tetragonal HfW₈Ga (P4mm, no. 99) was studied in DFT-PBE, where its ΔHf equals 0.00 eV/atom.

orthorhombic CsCuThSe₃ (Cmcm, no. 63) was studied in DFT-r2SCAN, where its mass density equals 5.93 g/cm³, its energy relative to the most stable decomposition products equals -93 meV atom⁻¹ and its cohesive energy per atom equals 4.59 eV/atom.

Experiment gives V2O5 (Pmmn) a cohesive energy of 5.6292 eV per atom (0 K). Experiment gives V2O5 (orthorhombic, Pmmn) a density of 3.36 g/cm³. Within DFT-r2SCAN, V2O5 (P4/nmm) is found to have a mass density of 3.33 g/cm³ and a cohesive energy per atom of 5.84 eV/atom.

tetragonal CsVOF₃ (P4bm, no. 100) was studied in DFT-PBEsol, where its frontier d bandwidth Wd equals 0.80 eV, its magnitude of the largest tight-binding hopping matrix element of the frontier d bands equals 0.102 eV, its dimensionality of the network of ions linked by large transfer integrals equals 2 and its energy spread of the frontier d-orbital levels equals 0.00 eV.